Calculated properties

## monoclinic ZrNaO3 (C2/m, No. 12)
r2SCAN results
CBM effective mass: 1.47 m0